Computed values

Compound; Symmetry; Method; Result
CaMg2Au4; Immm; r²SCAN; "mean Bader charge (Ca) 1.45 e; mean Bader charge (Mg) 1.60 e; mean Bader charge (Au) -1.16 e"
Ni2PdPt; P4/mmm; r²SCAN; "mean Bader charge (Ni) 0.36 e; mean Bader charge (Pd) -0.17 e; mean Bader charge (Pt) -0.54 e"
NiPt4Zn5; P4/mmm; r²SCAN; "mean Bader charge (Ni) -0.23 e; mean Bader charge (Pt) -0.67 e; mean Bader charge (Zn) 0.58 e"
CrAsTe; P2_13; r²SCAN; "mean Bader charge (Cr) 1.01 e; mean Bader charge (As) -0.62 e; mean Bader charge (Te) -0.39 e"
C18H10F12I2N2; P-1; r2SCAN+rVV10; "mean Bader charge (C) 0.52 e; mean Bader charge (H) 0.07 e; mean Bader charge (N) -1.31 e; mean Bader charge (I) 0.24 e; mean Bader charge (F) -0.67 e"
LaMgPd2Al; P4/nmm; r²SCAN; "mean Bader charge (La) 1.53 e; mean Bader charge (Mg) 1.39 e; mean Bader charge (Pd) -2.18 e; mean Bader charge (Al) 1.45 e"
Sr2RhRuO8; P1; r²SCAN; "mean Bader charge (Sr) 1.67 e; mean Bader charge (Rh) 1.76 e; mean Bader charge (Ru) 2.36 e; mean Bader charge (O) -0.93 e"
Y2RuRhGa; Imm2; r²SCAN; "mean Bader charge (Y) 1.61 e; mean Bader charge (Ru) -1.55 e; mean Bader charge (Rh) -1.54 e; mean Bader charge (Ga) -0.14 e"
K2TcO4; C2/m; r²SCAN; "mean Bader charge (K) 0.87 e; mean Bader charge (Tc) 2.34 e; mean Bader charge (O) -1.02 e"
BiCuCr2O8; I-4m2; r2SCAN+U; "mean Bader charge (Bi) 2.21 e; mean Bader charge (Cu) 0.93 e; mean Bader charge (Cr) 2.19 e; mean Bader charge (O) -0.94 e"
Ag2HgGeTe2Se2; Fmm2; r2SCAN+rVV10; "mean Bader charge (Ag) 0.23 e; mean Bader charge (Hg) 0.30 e; mean Bader charge (Ge) 0.74 e; mean Bader charge (Te) -0.21 e; mean Bader charge (Se) -0.54 e"
NpO2(NO3)2·3H2O; P-1; r2SCAN+rVV10; "mean Bader charge (Np) 2.91 e; mean Bader charge (N) 0.89 e; mean Bader charge (H) 0.64 e; mean Bader charge (O) -0.77 e"
Nb2Cr3B4; P2_1/c; r²SCAN; "mean Bader charge (Nb) 1.28 e; mean Bader charge (Cr) 0.71 e; mean Bader charge (B) -1.18 e"
Ca4Mg4Fe3H22; P-43m; r²SCAN; "mean Bader charge (Ca) 1.50 e; mean Bader charge (Mg) 1.68 e; mean Bader charge (Fe) 0.23 e; mean Bader charge (H) -0.61 e"
Sc2CoIr5B2; P4/mbm; r²SCAN; "mean Bader charge (Sc) 1.68 e; mean Bader charge (Co) 0.49 e; mean Bader charge (Ir) -0.81 e; mean Bader charge (B) 0.09 e"
Y2Al2Ge; Cmcm; r²SCAN; "mean Bader charge (Y) 1.54 e; mean Bader charge (Ge) -2.38 e"
AgCrSe2; R-3m; r²SCAN; "mean Bader charge (Ag) 0.46 e; mean Bader charge (Cr) 1.26 e; mean Bader charge (Se) -0.86 e"
Ca4Ir8P7; P2_1/m; r²SCAN; "mean Bader charge (Ca) 1.42 e; mean Bader charge (Ir) -0.56 e; mean Bader charge (P) -0.17 e"
LaAuGa2; Cmcm; r²SCAN; "mean Bader charge (La) 1.47 e; mean Bader charge (Au) -1.17 e; mean Bader charge (Ga) -0.15 e"
Ca2MgAg4Ga3; P-4m2; r²SCAN; "mean Bader charge (Ca) 1.42 e; mean Bader charge (Mg) 1.47 e; mean Bader charge (Ag) -0.89 e; mean Bader charge (Ga) -0.25 e"
MoPd5Zn4; P4/mmm; r²SCAN; "mean Bader charge (Mo) 0.69 e; mean Bader charge (Pd) -0.50 e; mean Bader charge (Zn) 0.45 e"
K2Cr3As3; Amm2; r²SCAN; "mean Bader charge (K) 0.78 e; mean Bader charge (Cr) 0.68 e; mean Bader charge (As) -1.20 e"
Fe3Sn2S2; R-3m; r²SCAN; "mean Bader charge (Fe) 0.40 e; mean Bader charge (Sn) 0.34 e; mean Bader charge (S) -0.94 e"
GaNbO4 (gallium orthoniobate); Pnc2; r²SCAN; "mean Bader charge (Ga) 2.05 e; mean Bader charge (Nb) 2.88 e; mean Bader charge (O) -1.23 e"
MgMnPdAu; F-43m; r²SCAN; "mean Bader charge (Mg) 1.61 e; mean Bader charge (Mn) 0.86 e; mean Bader charge (Pd) -1.04 e; mean Bader charge (Au) -1.44 e"
Au5AlSn; C2/c; r²SCAN; "mean Bader charge (Au) -0.56 e; mean Bader charge (Al) 1.99 e; mean Bader charge (Sn) 0.83 e"
Zr2OsPdSb2; I-42d; r²SCAN; "mean Bader charge (Zr) 1.63 e; mean Bader charge (Os) -1.55 e; mean Bader charge (Pd) -1.20 e; mean Bader charge (Sb) -0.26 e"
La2RhCuGe2; P-6m2; r²SCAN; "mean Bader charge (La) 1.56 e; mean Bader charge (Rh) -1.06 e; mean Bader charge (Cu) -0.45 e; mean Bader charge (Ge) -0.81 e"
LuCmV2O8; I-4m2; r²SCAN; "mean Bader charge (Lu) 2.30 e; mean Bader charge (Cm) 2.22 e; mean Bader charge (V) 2.26 e; mean Bader charge (O) -1.13 e"
NbW2MoS8; Pmm2; r2SCAN+rVV10; "mean Bader charge (Nb) 1.70 e; mean Bader charge (W) 1.47 e; mean Bader charge (Mo) 1.31 e; mean Bader charge (S) -0.74 e"
La3Ir2O; C2/c; r²SCAN; "mean Bader charge (La) 1.54 e; mean Bader charge (Ir) -1.62 e; mean Bader charge (O) -1.39 e"
Ag5CoF8; I-4; r2SCAN+U; "mean Bader charge (Ag) 0.86 e; mean Bader charge (Co) 1.56 e; mean Bader charge (F) -0.73 e"